Computed values

Task: estimate the rSCAN result for a free-standing 2D crystal of ordered Ta$_{0.75}$Nb$_{0.25}$Se$_{2}$ (remark: doubtful: it includes the strain energy of another functional's geometry).
Answer: energy of mixing from TaSe2 and NbSe2 as such sheets -3.698 meV/atom